Relaxed structures from a DFT study of an extra Ar atom in amorphous W2N

They can include metastable forms, forms that only their symmetry keeps from distorting, and reference structures, such as a clean host or a free molecule. Many lattices were held, and may come from another functional. Learned potentials proposed many of the starting structures, and made any amorphous part.

A cell of the glass with one added Ar atom (1 Ar, 36 N and 72 W atoms), relaxed in r2SCAN:
109
Lattice="11.146 -0.1408 -0.1651 -0.1446 11.2553 0.0448 -0.1724 0.0462 11.4868" pbc="T T T"
W 3.697 1.224 -0.044
N 0.998 5.74 0.195
W 6.687 1.217 0.368
W 1.414 7.558 0.52
W 7.235 8.401 0.471
W 10.213 8.957 0.65
W 3.812 4.199 0.697
W 4.379 7.734 0.684
W 6.451 5.72 1.019
N 3.28 6.027 1.323
W 5.336 10.348 1.297
W 8.412 3.684 1.393
W 9.488 0.708 1.489
N 3.275 11.079 1.451
W 8.833 6.657 1.739
N 0.924 9.166 1.81
N 0.47 0.951 1.874
W -0.019 2.944 1.986
W 5.79 3.203 1.958
N 7.044 9.736 2.084
W 1.604 5.216 2.202
W 2.897 9.412 2.467
W 4.567 1.056 2.702
N 4.232 7.882 2.789
W 4.464 5.885 2.943
W 6.364 7.945 2.952
W 8.892 9.472 2.952
W 7.311 0.53 3.175
W 10.073 4.923 3.208
W 0.252 7.715 3.218
W 0.278 10.597 3.168
N 1.475 3.232 3.304
W 7.128 5.157 3.529
W 8.816 2.611 3.7
N 5.311 4.076 3.825
W 3.24 3.535 3.984
N 0.796 5.821 3.956
W 8.749 7.112 4.307
N 0.76 0.908 4.446
N 3.19 9.99 4.399
N 4.066 1.707 4.523
N 5.862 8.986 4.667
W 6.143 2.371 4.77
W 4.997 10.72 4.822
W 2.555 6.082 4.904
W 10.059 0.188 5.001
W 0.447 2.764 5.136
N 10.044 3.836 5.081
W 1.714 8.781 5.071
W 7.654 9.854 5.25
W 2.14 0.032 5.564
W 10.932 5.899 5.609
W 10.383 8.85 5.556
W 6.312 7.218 5.677
W 8.245 4.535 5.831
W 5.155 4.809 5.801
N 3.008 7.682 6.038
W 8.251 1.552 6.288
W 3.906 2.095 6.568
N 3.927 11.192 6.588
W 2.285 4.364 6.75
W 8.661 7.264 6.875
N 5.301 8.398 7.032
W 6.047 0.074 7.217
N 9.627 5.43 7.173
N 0.703 3.142 7.288
W 6.373 2.953 7.395
W 4.132 6.735 7.403
W 1.463 7.308 7.396
W 0.618 10.24 7.506
N 9.97 8.707 7.693
W 8.682 10.28 7.684
W 10.51 1.643 7.755
W 6.767 5.591 8.116
W 8.745 3.662 8.342
N 2.145 9.315 8.283
W 3.222 0.179 8.434
W 0.136 4.926 8.362
W 4.298 4.221 8.513
W 6.463 8.345 8.491
N 10.535 11.068 8.594
N 6.963 10.385 8.833
N 8.143 7.003 8.892
W 2.097 2.52 8.98
W 7.671 1.154 9.17
N 0.35 6.946 9.169
W 3.624 8.563 9.201
W 5.004 1.819 9.351
W 2.211 5.917 9.513
W 9.954 7.815 9.544
N 0.063 2.373 9.88
N 9.967 4.471 9.901
N 2.04 0.697 10.028
W 5.328 10.355 10.111
W 5.329 6.195 10.176
W 6.649 3.689 10.343
N 3.771 4.978 10.336
W 9.599 10.794 10.375
W 8.47 5.64 10.533
N 5.606 8.236 10.492
N 2.816 7.578 10.678
W 9.342 2.595 10.758
Ar 1.532 9.768 10.877
W 0.641 3.954 11.138
N 8.316 0.643 11.159
N 2.34 2.903 11.193
N 8.854 7.569 11.309
W 0.56 1.087 11.371
N 5.056 2.691 11.358

A cell of the glass with one added Ar atom (1 Ar, 36 N and 72 W atoms), relaxed in r2SCAN:
109
Lattice="11.146 -0.1408 -0.1651 -0.1446 11.2553 0.0448 -0.1724 0.0462 11.4868" pbc="T T T"
N 1.273 5.645 0.144
W 6.702 1.473 0.167
W 4.622 3.951 0.246
W 10.631 4.817 0.391
W 7.217 8.459 0.368
Ar 1.976 2.832 0.641
W 1.483 7.536 0.612
W 10.301 8.923 0.622
W 4.433 7.821 0.73
N 4.839 2.072 1.027
W 6.437 5.686 0.972
W 8.326 3.706 1.265
W 5.335 10.295 1.345
W 9.424 0.686 1.454
N 3.329 11.042 1.549
N 0.405 0.911 1.737
W 8.88 6.694 1.653
N 0.99 9.267 1.704
W 10.987 2.749 1.947
N 3.429 4.465 1.912
N 7.137 9.773 2.011
W 1.606 5.393 2.306
W 6.143 2.93 2.384
W 2.908 9.322 2.426
W 4.389 1.087 2.832
N 4.286 7.793 2.8
W 6.435 7.972 2.842
W 4.497 5.862 2.904
W 8.944 9.506 2.932
W 7.306 0.481 3.11
W 0.309 10.646 3.123
W 0.222 7.801 3.191
W 10.081 4.97 3.265
N 1.373 3.261 3.358
W 7.145 5.197 3.51
W 8.741 2.658 3.676
W 3.202 3.615 3.892
N 5.331 4.092 3.915
N 0.767 5.931 4.022
W 8.753 7.138 4.258
N 0.769 0.951 4.401
N 3.252 9.929 4.359
N 3.832 1.733 4.578
N 5.938 8.974 4.579
W 5.048 10.692 4.773
W 6.094 2.354 4.927
W 10.091 0.21 5
W 2.593 6.088 4.966
N 9.978 3.821 5.086
W 1.752 8.81 5.068
W 0.4 2.775 5.182
W 7.696 9.836 5.205
W 2.217 0.064 5.398
W 10.389 8.855 5.522
W 6.275 7.235 5.615
W 10.955 5.951 5.68
W 8.22 4.6 5.846
W 5.074 4.821 5.817
N 2.991 7.72 6.073
W 8.27 1.578 6.275
N 3.955 11.208 6.526
W 3.851 2.16 6.569
W 8.635 7.277 6.832
W 2.265 4.379 6.853
N 5.272 8.434 6.919
W 6.05 0.142 7.142
N 9.625 5.469 7.217
N 0.682 3.127 7.319
W 6.372 3.03 7.399
W 1.468 7.381 7.444
W 4.126 6.798 7.453
W 0.571 10.341 7.459
N 10.014 8.712 7.615
W 8.676 10.282 7.642
W 10.486 1.641 7.769
W 6.677 5.649 8.068
W 3.183 0.056 8.306
N 2.053 9.348 8.315
W 8.756 3.758 8.395
W 0.158 4.991 8.401
W 6.438 8.438 8.384
N 10.477 11.049 8.574
W 4.203 4.228 8.716
N 8.064 7.068 8.816
N 6.948 10.448 8.753
W 2.102 2.25 8.853
W 7.72 1.187 9.14
W 5.025 1.788 9.204
N 0.289 6.989 9.211
W 3.567 8.647 9.249
W 9.885 7.883 9.485
W 2.15 6.129 9.632
N 0.262 2.289 9.857
N 9.971 4.458 9.898
W 5.299 6.349 10.129
N 2.069 0.351 10.168
N 3.474 2.75 10.208
W 6.736 3.704 10.17
W 5.335 10.429 10.156
W 9.487 10.679 10.317
N 5.6 8.339 10.4
N 3.641 5.277 10.502
W 8.313 5.791 10.507
W 9.589 2.427 10.636
N 2.686 7.949 10.812
N 8.297 0.644 11.129
W 0.402 0.774 11.233
W 3.689 0.754 11.221
N 8.787 7.696 11.249

A cell of the glass after its guest was taken out (36 N and 72 W atoms), relaxed in r2SCAN:
108
Lattice="11.146 -0.1408 -0.1651 -0.1446 11.2553 0.0448 -0.1724 0.0462 11.4868" pbc="T T T"
W 6.711 1.398 0.18
N 1.3 5.651 0.163
W 4.487 3.96 0.3
W 10.642 4.795 0.368
W 7.191 8.442 0.394
W 1.445 7.543 0.572
W 10.304 8.965 0.615
W 4.392 7.791 0.735
N 4.843 2.078 1.046
W 6.425 5.667 0.964
W 8.369 3.72 1.245
W 5.333 10.285 1.347
W 9.502 0.64 1.442
W 8.87 6.692 1.639
N 3.318 11.009 1.573
N 0.988 9.263 1.708
N 0.525 0.953 1.768
W 11.013 2.727 1.944
N 3.333 4.252 1.874
N 7.121 9.75 2.041
W 6.197 2.923 2.338
W 1.57 5.221 2.263
W 2.896 9.282 2.437
W 4.421 1.067 2.822
W 4.457 5.78 2.825
N 4.261 7.725 2.809
W 6.394 7.944 2.849
W 8.937 9.491 2.939
W 7.337 0.482 3.117
W 0.318 10.647 3.13
W 0.223 7.781 3.175
N 1.382 3.248 3.328
W 10.063 4.979 3.251
W 7.129 5.179 3.498
W 8.771 2.648 3.665
W 3.19 3.573 3.918
N 5.316 4.068 3.888
N 0.772 5.915 3.969
W 8.743 7.13 4.246
N 0.794 0.947 4.418
N 3.254 9.935 4.37
N 3.89 1.709 4.583
N 5.943 8.967 4.587
W 5.053 10.687 4.795
W 6.106 2.353 4.912
W 2.573 6.08 4.923
W 10.096 0.215 4.98
N 10.013 3.846 5.074
W 1.738 8.802 5.051
W 0.418 2.768 5.194
W 7.7 9.848 5.23
W 2.216 0.05 5.441
W 10.383 8.856 5.52
W 6.28 7.23 5.63
W 10.936 5.929 5.658
W 8.226 4.585 5.825
W 5.083 4.814 5.794
N 2.984 7.695 6.044
W 8.275 1.59 6.282
W 3.858 2.148 6.578
N 3.943 11.213 6.558
W 2.281 4.381 6.818
W 8.636 7.28 6.834
N 5.262 8.432 6.929
W 6.04 0.155 7.163
N 9.616 5.478 7.209
N 0.682 3.165 7.311
W 6.346 3.018 7.41
W 4.122 6.786 7.435
W 1.466 7.367 7.425
W 0.599 10.318 7.458
N 9.998 8.72 7.621
W 8.673 10.298 7.675
W 10.488 1.689 7.769
W 6.681 5.641 8.063
N 2.076 9.346 8.298
W 3.184 0.099 8.37
W 8.725 3.765 8.393
W 0.133 4.973 8.39
W 6.434 8.444 8.39
N 10.512 11.094 8.521
W 4.196 4.247 8.704
N 8.067 7.085 8.812
N 6.931 10.453 8.77
W 2.091 2.344 8.89
W 7.714 1.186 9.153
N 0.287 6.988 9.193
W 3.571 8.641 9.238
W 4.983 1.839 9.271
W 9.906 7.912 9.496
W 2.142 6.116 9.599
N 0.268 2.433 9.871
N 9.934 4.5 9.882
N 2.041 0.381 10.131
W 5.311 6.35 10.138
W 6.731 3.684 10.207
W 5.307 10.439 10.151
N 3.376 2.788 10.328
W 9.643 10.772 10.319
N 5.592 8.347 10.406
N 3.649 5.3 10.479
W 8.309 5.821 10.499
W 9.582 2.475 10.644
N 2.671 7.945 10.792
N 8.346 0.633 11.111
N 8.784 7.741 11.245
W 3.644 0.785 11.298
W 0.555 0.983 11.27

A cell of the glass after its guest was taken out (36 N and 72 W atoms), relaxed in r2SCAN:
108
Lattice="11.146 -0.1408 -0.1651 -0.1446 11.2553 0.0448 -0.1724 0.0462 11.4868" pbc="T T T"
W 3.793 1.095 -0.021
N 1.216 5.577 0.053
W 6.77 1.136 0.348
W 10.6 4.782 0.367
W 1.336 7.503 0.476
W 7.161 8.43 0.47
W 10.304 9.001 0.57
W 3.614 4.108 0.678
W 4.356 7.731 0.675
W 6.473 5.691 0.983
W 8.338 3.61 1.297
N 3.336 6.01 1.309
W 5.335 10.33 1.334
W 9.538 0.676 1.451
N 3.303 11.053 1.54
W 8.87 6.707 1.635
N 0.986 9.219 1.692
N 0.552 0.886 1.828
W 5.669 3.161 1.86
W -0.009 2.886 2.063
N 7.052 9.728 2.1
W 1.664 5.256 2.21
W 2.878 9.364 2.435
W 4.577 1.044 2.754
N 4.258 7.866 2.787
W 4.48 5.868 2.93
W 6.387 7.916 2.932
W 8.908 9.486 2.946
W 7.317 0.515 3.156
W 10.111 4.94 3.207
W 0.289 7.731 3.169
W 0.301 10.577 3.158
N 1.529 3.245 3.264
W 7.155 5.106 3.452
W 8.833 2.616 3.66
N 5.325 4.084 3.793
W 3.283 3.547 3.998
N 0.787 5.824 3.979
W 8.768 7.091 4.243
N 0.799 0.88 4.441
N 3.219 9.962 4.381
N 4.066 1.709 4.559
N 5.901 8.974 4.646
W 6.153 2.401 4.735
W 5.024 10.691 4.849
W 2.537 6.048 4.944
W 10.085 0.185 4.998
N 10.02 3.823 5.014
W 0.449 2.754 5.087
W 1.755 8.751 5.056
W 7.691 9.839 5.252
W 10.415 8.829 5.525
W 2.158 0.007 5.577
W 10.902 5.89 5.64
W 6.322 7.209 5.66
W 8.254 4.551 5.787
W 5.18 4.817 5.796
N 2.979 7.65 6.091
W 8.236 1.545 6.268
W 3.91 2.1 6.594
N 3.928 11.183 6.601
W 2.325 4.29 6.835
W 8.68 7.244 6.849
N 5.3 8.372 6.982
N 0.593 3.22 7.087
W 6.056 0.055 7.23
N 9.64 5.383 7.194
W 6.35 2.947 7.375
W 4.125 6.725 7.442
W 1.451 7.243 7.45
W 0.634 10.225 7.505
W 10.522 1.703 7.697
N 9.986 8.694 7.676
W 8.714 10.297 7.674
W 6.729 5.593 8.065
N 2.095 9.274 8.335
W 8.644 3.718 8.392
W 0.09 4.747 8.446
W 6.458 8.371 8.441
W 3.223 0.102 8.467
N 10.59 11.13 8.497
W 4.302 4.23 8.599
N 8.127 7.045 8.816
N 7.012 10.391 8.833
W 7.754 1.184 9.155
N 0.308 6.832 9.166
W 2.256 2.395 9.261
W 3.581 8.57 9.259
W 5.029 1.803 9.355
W 9.986 7.841 9.543
N 0.241 2.634 9.642
W 2.172 5.905 9.58
N 9.848 4.482 9.879
W 5.355 10.379 10.095
N 2.091 0.447 10.168
W 5.355 6.27 10.164
W 9.76 10.844 10.303
W 6.689 3.638 10.359
N 3.786 5.061 10.442
W 8.308 5.828 10.526
N 5.55 8.295 10.464
W 9.662 2.48 10.659
N 2.63 7.83 10.738
N 8.43 0.656 11.096
N 8.755 7.777 11.237
N 5.138 2.564 11.333
W 0.631 1.123 11.381
N 2.299 2.678 11.404

A cell of the glass after its guest was taken out (36 N and 72 W atoms), relaxed in r2SCAN:
108
Lattice="11.146 -0.1408 -0.1651 -0.1446 11.2553 0.0448 -0.1724 0.0462 11.4868" pbc="T T T"
N 1.054 5.715 0.138
W 6.653 1.299 0.28
W 3.966 4.1 0.469
W 1.304 7.556 0.505
W 7.213 8.388 0.455
W 10.285 8.98 0.579
W 4.354 7.69 0.714
N 4.708 2.246 0.966
W 6.454 5.713 0.992
W 8.546 3.768 1.329
N 3.382 5.889 1.257
W 5.309 10.305 1.349
W 9.508 0.697 1.457
N 3.33 11.054 1.603
W 8.87 6.671 1.716
N 0.969 9.275 1.708
N 0.485 0.935 1.839
W 0.032 2.934 1.955
W 6.148 3.229 2.059
N 7.069 9.74 2.065
W 1.7 5.164 2.176
W 2.865 9.333 2.444
W 4.662 1.158 2.689
N 4.225 7.801 2.817
W 4.491 5.819 2.916
W 6.358 7.945 2.944
W 8.91 9.485 2.934
W 7.333 0.513 3.182
W 10.134 4.947 3.202
W 0.27 7.722 3.163
W 0.294 10.608 3.151
N 1.518 3.227 3.297
W 7.167 5.208 3.545
W 8.794 2.648 3.656
N 5.316 4.12 3.891
N 0.859 5.845 3.909
W 3.241 3.553 4.07
W 8.771 7.13 4.287
N 0.765 0.919 4.426
N 3.18 10.012 4.365
N 4.094 1.681 4.506
N 5.855 8.988 4.656
W 6.14 2.408 4.799
W 4.989 10.723 4.823
W 2.589 6.125 4.909
W 10.05 0.225 4.961
W 0.449 2.779 5.111
N 10.042 3.844 5.059
W 1.729 8.778 5.052
W 7.65 9.84 5.215
W 10.393 8.876 5.526
W 2.12 0.028 5.556
W 10.978 5.921 5.579
W 6.317 7.239 5.699
W 5.17 4.845 5.847
W 8.277 4.549 5.856
N 3.022 7.724 6.062
W 8.227 1.555 6.255
W 3.881 2.099 6.542
N 3.875 11.202 6.593
W 2.274 4.37 6.767
W 8.669 7.261 6.86
N 5.317 8.412 7.026
W 6 0.091 7.201
N 9.676 5.448 7.158
N 0.719 3.131 7.29
W 6.351 2.958 7.402
W 1.476 7.349 7.416
W 4.12 6.774 7.45
W 0.584 10.251 7.519
N 9.969 8.73 7.643
W 10.495 1.666 7.707
W 8.65 10.29 7.657
W 6.751 5.598 8.145
W 8.751 3.656 8.341
N 2.091 9.333 8.329
W 0.172 4.97 8.376
W 3.201 0.098 8.455
W 6.46 8.376 8.503
N 10.471 11.095 8.533
W 4.254 4.214 8.576
N 6.928 10.413 8.797
W 2.08 2.366 8.947
N 8.132 7.014 8.871
N 0.281 7.003 9.143
W 7.653 1.158 9.162
W 4.992 1.863 9.339
W 3.57 8.623 9.274
W 9.903 7.887 9.521
W 2.141 6.113 9.611
N 0.094 2.309 9.863
N 10.002 4.446 9.904
N 1.986 0.339 10.106
W 5.292 6.275 10.142
W 5.3 10.387 10.141
W 6.644 3.692 10.349
N 3.668 5.105 10.298
W 9.59 10.794 10.327
W 8.484 5.648 10.499
N 5.558 8.29 10.511
W 9.371 2.535 10.729
N 2.6 7.943 10.781
N 2.39 2.797 11.023
N 8.287 0.615 11.149
W 0.685 3.903 11.127
W 3.546 0.931 11.34
W 0.574 0.98 11.321
N 8.819 7.623 11.288

A cell of the glass with one added Ar atom (1 Ar, 36 N and 72 W atoms), relaxed in r2SCAN:
109
Lattice="11.146 -0.1408 -0.1651 -0.1446 11.2553 0.0448 -0.1724 0.0462 11.4868" pbc="T T T"
N 9.497 7.305 -0.087
W 6.737 1.231 0.269
N 0.874 5.826 0.279
W 10.443 8.964 0.612
W 3.702 4.184 0.69
W 1.54 7.631 0.826
W 4.339 7.681 0.779
W 6.283 5.709 0.935
W 10.272 5.85 1.243
W 5.386 10.189 1.161
W 8.436 3.874 1.29
W 9.488 0.713 1.368
N 3.162 6.028 1.358
W 8.063 7.433 1.423
N 3.374 11.034 1.35
N 0.458 0.993 1.817
W 11.018 2.83 1.83
N 1.063 9.343 1.809
N 7.201 9.467 1.834
W 5.723 3.114 1.897
W 1.561 5.181 2.302
W 4.52 0.963 2.645
W 2.983 9.478 2.563
W 7.144 0.243 2.93
N 4.142 7.829 2.911
W 8.988 9.604 2.93
W 4.428 5.836 2.964
W 6.09 8.332 3.138
W 0.345 10.689 3.154
N 1.392 3.229 3.328
W 0.325 7.757 3.291
W 7.115 5.125 3.354
W 8.566 2.454 3.468
W 10.112 4.785 3.61
N 5.306 4.035 3.796
W 3.186 3.507 3.961
W 8.742 7.108 3.97
N 0.814 5.862 4.093
N 0.754 0.965 4.444
N 4.009 1.66 4.448
N 3.192 9.974 4.5
W 6.124 2.313 4.68
W 5.02 10.657 4.834
W 2.611 6.158 4.938
W 10.154 0.117 5.09
W 0.274 2.771 5.145
N 9.533 3.339 5.071
W 1.735 8.8 5.172
N 5.72 8.853 5.231
W 7.676 9.739 5.189
W 6.406 6.948 5.439
W 2.164 0.082 5.522
W 10.361 8.816 5.512
W 5.056 4.787 5.744
W 8.161 4.645 5.834
W -0.138 6.266 5.87
N 3.084 7.769 6.116
W 8.415 1.73 6.162
N 4.017 0.034 6.522
W 3.878 2.152 6.5
W 2.203 4.32 6.669
W 8.59 7.3 6.861
W 6.062 0.401 7.006
N 9.726 5.364 7.053
N 0.691 3.134 7.281
W 6.089 8.894 7.333
W 6.388 3.093 7.363
W 4.176 6.75 7.417
W 1.591 7.333 7.548
W 0.634 10.253 7.479
N 9.98 8.765 7.576
W 8.726 10.4 7.589
W 10.522 1.688 7.78
W 6.667 5.726 8.083
W 8.799 3.756 8.309
W 3.221 0.096 8.396
W 0.276 5.037 8.375
N 2.155 9.347 8.363
W 4.129 4.218 8.48
N 6.893 10.524 8.497
N 10.565 11.08 8.528
N 5.567 7.539 8.773
N 8.337 6.761 8.855
W 2.056 2.377 8.966
W 7.714 1.274 9.052
N 0.239 7.056 9.167
W 4.953 1.902 9.29
W 3.639 8.6 9.325
W 9.839 7.923 9.409
N 10.039 4.471 9.849
W 5.375 10.669 9.806
N 0.079 2.327 9.912
W 2.122 6.273 9.879
N 2.106 0.416 10.153
W 6.607 3.77 10.213
W 5.044 6.15 10.174
N 3.501 4.89 10.292
W 9.705 10.768 10.312
W 8.436 5.577 10.507
Ar 7.351 8.901 10.523
W 9.316 2.643 10.727
N 2.474 8.107 10.834
N 8.368 0.634 11.011
N 4.732 9.248 11.013
N 2.275 2.825 11.191
W 0.638 3.966 11.165
W 0.628 0.992 11.32
N 5.076 2.723 11.316
W 3.536 1.294 11.433

A cell of the glass after its guest was taken out (36 N and 72 W atoms), relaxed in r2SCAN:
108
Lattice="11.146 -0.1408 -0.1651 -0.1446 11.2553 0.0448 -0.1724 0.0462 11.4868" pbc="T T T"
N 9.328 7.394 -0.098
W 6.721 1.237 0.26
N 0.811 5.841 0.317
W 10.377 8.981 0.597
W 3.674 4.202 0.677
W 1.506 7.65 0.801
W 4.369 7.655 0.784
W 6.301 5.664 0.93
W 5.387 10.171 1.063
W 10.178 5.89 1.238
W 8.42 3.834 1.279
N 3.439 10.989 1.339
W 9.475 0.735 1.365
N 3.143 6.041 1.355
W 7.939 7.561 1.386
N 0.457 1.005 1.802
W 11.017 2.838 1.825
N 1.038 9.352 1.795
N 7.189 9.518 1.825
W 5.667 3.102 1.899
W 1.526 5.213 2.291
W 2.978 9.451 2.552
W 4.502 0.956 2.657
W 7.078 0.23 2.888
N 4.149 7.821 2.919
W 4.419 5.816 2.955
W 8.988 9.655 2.956
W 0.342 10.703 3.138
W 6.055 8.424 3.164
N 1.392 3.233 3.319
W 7.121 5.116 3.34
W 0.326 7.773 3.284
W 8.552 2.433 3.472
W 10.078 4.792 3.58
N 5.306 4.019 3.8
W 8.724 7.15 3.908
W 3.176 3.497 3.956
N 0.788 5.866 4.085
N 0.784 0.97 4.439
N 3.993 1.637 4.468
N 3.216 9.968 4.495
W 6.131 2.297 4.688
W 2.593 6.142 4.934
W 5.038 10.676 4.856
W 10.228 0.098 5.15
W 0.285 2.767 5.148
N 9.545 3.332 5.062
W 1.753 8.807 5.166
W 7.699 9.794 5.221
N 5.746 8.877 5.29
W 6.42 6.961 5.408
W 2.21 0.089 5.501
W 10.374 8.786 5.533
W 5.077 4.786 5.733
W 8.165 4.634 5.813
W -0.167 6.269 5.854
N 3.083 7.748 6.1
W 8.439 1.704 6.165
W 3.906 2.137 6.516
N 4.049 0.015 6.555
W 2.209 4.301 6.669
W 8.581 7.299 6.853
W 6.113 0.361 7.05
N 9.721 5.367 7.058
N 0.684 3.13 7.285
W 6.403 3.075 7.347
W 4.189 6.743 7.412
W 6.137 8.868 7.381
W 1.596 7.31 7.545
W 0.628 10.264 7.473
N 10.01 8.739 7.602
W 8.748 10.355 7.636
W 10.534 1.649 7.781
W 6.675 5.732 8.062
W 8.791 3.782 8.303
W 3.217 0.09 8.409
W 0.283 5.05 8.375
N 2.166 9.344 8.356
W 4.146 4.214 8.471
N 6.971 10.432 8.614
N 10.59 11.059 8.586
N 5.591 7.515 8.79
N 8.313 6.844 8.874
W 7.72 1.287 9.05
W 2.05 2.376 8.965
N 0.264 7.051 9.179
W 4.955 1.883 9.293
W 3.655 8.591 9.296
W 9.844 7.934 9.454
N 10.023 4.49 9.838
W 5.416 10.63 9.815
N 0.074 2.344 9.908
W 2.148 6.289 9.881
N 2.094 0.414 10.165
W 6.611 3.755 10.195
W 5.069 6.141 10.172
N 3.514 4.884 10.274
W 9.642 10.76 10.322
W 8.415 5.618 10.503
W 9.315 2.654 10.713
N 2.536 8.111 10.862
N 8.344 0.652 11.015
N 4.907 9.124 10.959
N 2.266 2.831 11.188
W 0.631 3.985 11.163
W 0.608 1.002 11.309
N 5.07 2.721 11.3
W 3.534 1.293 11.431

A cell of the glass after its guest was taken out (36 N and 72 W atoms), relaxed in r2SCAN:
108
Lattice="11.146 -0.1408 -0.1651 -0.1446 11.2553 0.0448 -0.1724 0.0462 11.4868" pbc="T T T"
N 9.068 7.45 -0.102
W 3.729 1.179 -0.03
W 6.692 1.222 0.365
N 0.683 5.745 0.449
W 7.295 8.266 0.504
W 3.703 4.221 0.646
W 10.267 8.938 0.633
W 1.495 7.554 0.663
W 4.38 7.738 0.669
W 6.513 5.758 1.032
W 10.075 5.989 1.122
W 8.46 3.812 1.283
N 3.14 6.08 1.253
W 5.346 10.297 1.296
W 9.468 0.698 1.448
N 3.315 11.079 1.491
N 0.99 9.265 1.695
N 0.454 0.959 1.855
W 11.067 2.785 1.861
W 5.737 3.238 1.902
N 7.055 9.689 2.077
W 1.548 5.222 2.305
W 2.897 9.419 2.459
W 4.641 1.04 2.699
N 4.22 7.864 2.781
W 4.389 5.859 2.891
W 8.908 9.479 2.945
W 6.319 7.933 2.954
W 7.28 0.446 3.158
W 0.296 7.749 3.248
W 0.294 10.606 3.159
N 1.43 3.23 3.347
W 10.05 4.93 3.448
W 7.079 5.15 3.489
W 8.674 2.591 3.567
N 5.244 4.1 3.799
W 3.2 3.525 4.039
N 0.781 5.843 4.095
W 8.732 7.084 4.129
N 0.739 0.9 4.445
N 3.184 10.047 4.384
N 4.056 1.692 4.51
W 6.115 2.412 4.739
N 5.836 8.992 4.667
W 2.591 6.124 4.948
W 5.001 10.731 4.853
W 10.076 0.128 5.035
W 0.309 2.735 5.149
N 9.729 3.511 5.116
W 1.741 8.817 5.083
W 7.645 9.821 5.241
W 2.143 0.065 5.57
W 10.383 8.811 5.551
W 6.287 7.238 5.684
W 8.186 4.61 5.825
W 5.15 4.827 5.797
W -0.124 6.237 5.878
N 3.019 7.744 6.077
W 8.292 1.594 6.23
W 3.904 2.096 6.561
N 3.916 11.196 6.629
W 2.243 4.33 6.766
W 8.597 7.302 6.823
N 5.284 8.398 7.036
N 9.69 5.429 7.098
W 6.056 0.118 7.209
N 0.686 3.118 7.291
W 6.372 2.949 7.376
W 4.105 6.754 7.438
W 1.505 7.435 7.474
W 0.599 10.265 7.511
N 9.962 8.706 7.678
W 8.692 10.298 7.66
W 10.516 1.633 7.765
W 6.742 5.61 8.094
W 8.753 3.711 8.303
W 0.223 5.034 8.394
N 2.124 9.383 8.356
W 3.21 0.133 8.486
W 4.259 4.226 8.509
W 6.438 8.373 8.497
N 10.513 11.059 8.583
N 6.975 10.402 8.804
N 8.128 7.043 8.861
W 2.089 2.404 9.014
W 7.703 1.186 9.143
N 0.349 6.986 9.26
W 3.612 8.645 9.266
W 4.993 1.837 9.351
W 9.925 7.842 9.542
W 2.268 6.144 9.586
N 10.028 4.421 9.844
N 0.103 2.314 9.895
W 5.366 10.404 10.109
N 2.057 0.417 10.187
W 5.312 6.238 10.153
W 6.653 3.674 10.296
N 3.736 4.99 10.304
W 8.473 5.619 10.404
W 9.612 10.745 10.364
N 5.65 8.287 10.543
W 9.356 2.554 10.705
N 2.61 7.996 10.76
N 8.301 0.607 11.13
N 2.329 2.862 11.182
W 0.635 3.927 11.197
W 0.572 0.979 11.348
N 5.045 2.708 11.344

A cell of the glass after its guest was taken out (36 N and 72 W atoms), relaxed in r2SCAN:
108
Lattice="11.146 -0.1408 -0.1651 -0.1446 11.2553 0.0448 -0.1724 0.0462 11.4868" pbc="T T T"
N 9.062 7.45 -0.101
W 3.725 1.165 -0.038
W 6.684 1.224 0.374
N 0.735 5.745 0.414
W 7.308 8.29 0.523
W 3.711 4.214 0.645
W 10.271 8.933 0.634
W 1.516 7.563 0.673
W 4.4 7.756 0.662
W 6.529 5.763 1.036
W 10.117 5.989 1.063
W 8.457 3.795 1.291
N 3.164 6.08 1.252
W 5.349 10.31 1.316
W 9.468 0.71 1.458
N 3.317 11.086 1.501
N 0.992 9.268 1.697
N 0.458 0.96 1.856
W 5.741 3.255 1.898
W -0.064 2.931 2.012
N 7.056 9.707 2.093
W 1.564 5.225 2.294
W 2.902 9.419 2.462
W 4.626 1.066 2.697
N 4.227 7.871 2.778
W 4.404 5.869 2.887
W 8.91 9.493 2.942
W 6.324 7.944 2.964
W 7.294 0.476 3.185
W 0.292 7.753 3.242
W 0.297 10.608 3.166
N 1.437 3.234 3.343
W 10.049 4.968 3.393
W 7.094 5.159 3.49
W 8.72 2.607 3.599
N 5.256 4.121 3.799
W 3.214 3.53 4.028
N 0.785 5.844 4.078
W 8.735 7.097 4.123
N 0.741 0.899 4.448
N 3.177 10.055 4.38
N 4.1 1.712 4.522
W 6.135 2.441 4.728
N 5.829 9.005 4.67
W 4.993 10.747 4.849
W 2.591 6.119 4.946
W 10.05 0.159 5.021
N 9.83 3.605 5.088
W 1.741 8.81 5.083
W 0.347 2.732 5.154
W 7.641 9.82 5.243
W 10.381 8.826 5.544
W 2.111 0.045 5.598
W 6.288 7.249 5.691
W 8.209 4.591 5.819
W 5.135 4.84 5.797
W -0.132 6.222 5.865
N 3.023 7.745 6.081
W 8.228 1.548 6.25
W 3.904 2.101 6.564
N 3.884 11.21 6.625
W 2.244 4.344 6.779
W 8.602 7.298 6.817
N 5.296 8.434 7.035
N 9.678 5.436 7.103
W 6.015 0.051 7.252
N 0.688 3.109 7.292
W 6.35 2.942 7.368
W 4.114 6.766 7.441
W 1.488 7.425 7.456
W 0.584 10.252 7.529
N 9.956 8.7 7.679
W 8.673 10.28 7.668
W 10.496 1.63 7.75
W 6.74 5.604 8.086
W 8.739 3.681 8.29
W 0.204 5.019 8.385
N 2.114 9.375 8.361
W 3.194 0.129 8.5
W 4.257 4.231 8.513
W 6.435 8.349 8.51
N 10.49 11.06 8.584
N 6.969 10.377 8.837
N 8.127 7.032 8.858
W 2.082 2.405 9.012
W 7.673 1.158 9.156
N 0.342 6.976 9.24
W 4.992 1.83 9.346
W 3.601 8.635 9.265
W 9.921 7.83 9.543
W 2.247 6.113 9.557
N 10.016 4.405 9.834
N 0.096 2.305 9.892
W 5.35 10.37 10.144
N 2.04 0.406 10.191
W 5.32 6.221 10.165
W 6.648 3.664 10.292
N 3.732 5.007 10.312
W 8.47 5.614 10.399
W 9.598 10.742 10.368
N 5.663 8.263 10.552
W 9.345 2.546 10.702
N 2.619 7.964 10.753
N 8.294 0.604 11.144
N 2.335 2.864 11.164
W 0.632 3.916 11.187
W 0.561 0.973 11.348
N 5.039 2.703 11.345
